* calcium magnesium telluride CaMg₃Te₄ (I4̄2m, no. 121): HSEsol theoretical min. direct gap 3.27 eV, theoretical band gap including spin-orbit coupling 3.00 eV, ρ 3.65 g/cm³, ΔE vs. competing phases 94 meV per atom
* boron trichloride (P6₃/m, no. 176): HSE06 theoretical bandgap 5.98 eV